First-principles data

Al$_{3}$P$_{2}$As (P2$_{1}$, No. 4), Sn incorporated on the P sublattice (site 2 of 2), 1 in 16 / SOGGA11 / calculated width of the largest electronic gap close to E$_{F}$ 0.947 eV / calculated energy gap between occupied and unoccupied states 0.000 eV
La-Pd-Bi compound LaPdBi$_{2}$ (P4/nmm, No. 129), (101)-oriented surface, 8.4 Å film / HSE06 (remark: doubtful: it includes the strain energy of another functional's geometry) / surface energy σ 0.66 J m⁻²
ordered FeIrMnAl$_{0.75}$Ga$_{0.25}$ (P$\bar{4}$3m, No. 215) / r²SCAN / magnetization M 1.74 Bohr magnetons per atom
ordered Sn$_{0.5}$Si$_{2.5}$C (Pmm2, No. 25) / vdW-DF3-opt1 / density of states within about 0.4 eV of the Fermi energy 0.288 states/eV per atom